rhombohedral AlGaLu2O6 (R3, no. 146) | PBE+D3(BJ) | harmonic mean of the directional hole effective masses 2.400 m₀